Computed values

Q: What does DFT-HSE06 give for thorium sesquisulfide (space group #62)?
A: The calculated band gap is 0.00 eV.

Task: estimate the DFT-r2SCAN result for GaCu3Ba4 (space group #25).
Answer: nearest-neighbour spacing d(Cu–Cu) 2.48 Å, d_NN(Cu–Ga) 2.49 Å, d_NN(Ba–Cu) 3.26 Å and d_NN(Ba–Ga) 3.31 Å

Q: What does DFT-r2SCAN give for Rh3Ni2Fe3 (space group #71)?
A: The nickel electric field gradient (V_zz) is 1.97 ×10²¹ V/m², the asymmetry parameter η of the Ni EFG tensor is 0.04, the magnitude of C_Q(Ni) is 7.72 MHz and the highest-frequency Ni NQR line is 3.86 MHz.

Q: What does DFT-r2SCAN give for Ni21Zn2B20 (space group I4/mmm)?
A: The unscreened plasma frequency is 1.95 eV, the rms Fermi velocity ⟨v_F²⟩^(1/2) is 2.15 ×10⁵ m/s, the ρ·λ is 30.2 ×10⁻¹⁶ Ω m², the minimum plasma frequency is 1.79 eV, the maximum Drude plasma frequency is 2.03 eV and the ρ × λ (best axis) is 28.3 ×10⁻¹⁶ Ω m².

Q: What does DFT-r2SCAN give for PdMgSc2 (space group #123)?
A: The unscreened plasma frequency is 4.22 eV, the rms Fermi velocity ⟨v_F²⟩^(1/2) is 4.86 ×10⁵ m/s, the ρ·λ is 13.7 ×10⁻¹⁶ Ω m², the minimum plasma frequency is 3.67 eV, the maximum Drude plasma frequency is 4.48 eV and the ρ × λ (best axis) is 12.5 ×10⁻¹⁶ Ω m².

Q: What does DFT-r2SCAN give for AuMo5Ta6 (space group #71)?
A: The d_NN(Ta–Mo) is 2.74 Å and the d_NN(Ta–Au) is 2.85 Å.

Q: What does r²SCAN+rVV10 give for selenium dioxide (space group #9)?
A: The DOS effective mass m_d* of the conduction band is 3.9 m_0, the effective density of states in the conduction band at 300 K is 1.9e+20 per cm³, the energy distance from the lowest conduction band to the next is 0.33 eV, the effective hole mass is 3.5 m_0, the valence band DOS mass is 5.1 m_0 and the valence band effective density of states N_v at 300 K is 2.9e+20 per cm³.

Task: estimate the DFT-r2SCAN result for Sn4In4Sr3 (space group #71).
Answer: resistivity–mean free path product along the worst axis 52.9 ×10⁻¹⁶ Ω m²

Q: What does DFT-r2SCAN give for La2Cu3ZnSn4 (space group P-4m2)?
A: The theoretical density is 7.67 g/cc.

Q: What does DFT-r2SCAN give for K3Mg2F7 (space group I4/mmm)?
A: The electron effective mass in the ab plane is 0.57 m_0 and the m_e*[001] is 0.79 m_0.

Q: What does DFT-r2SCAN give for Ir2Ni5Co (space group #55)?
A: The d_NN(Co–Ir) is 2.52 Å and the nearest-neighbour spacing d(Ni–Ni) is 2.52 Å.

Q: What does DFT-r2SCAN give for potassium dihydrogen phosphate (space group #14)?
A: The C11 is 44.8 GPa, the C12 is 20.2 GPa, the C13 is 24.8 GPa, the C22 is 69.7 GPa, the C23 is 1.9 GPa and the C33 is 38.0 GPa.

Q: What does DFT-r2SCAN give for copper aluminum diselenide (space group #160)?
A: The 3d orbital population per Cu atom (occupied states) is 9.8, the occupied Cu 3d band centre relative to E_F is -2.38 eV, the 3p orbital population per Al atom (occupied states) is 1.6, the 4p orbital population per Se atom (occupied states) is 4.7 and the occupied Se 4p band centre relative to E_F is -4.84 eV.

Task: estimate the DFT-r2SCAN result for W2CaO6 (space group #12).
Answer: mean W spin moment together with the spin it induces in its surroundings 0.99 Bohr magnetons

Q: What does DFT-r2SCAN give for YCo3GeB (space group P6/mmm)?
A: The incompressibility is 181 GPa.

Q: What does DFT-r2SCAN give for Sn3Co2La7 (space group #65)?
A: The average La Bader charge is 1.12 e, the average Co Bader charge is -1.26 e and the average Sn Bader charge is -1.77 e.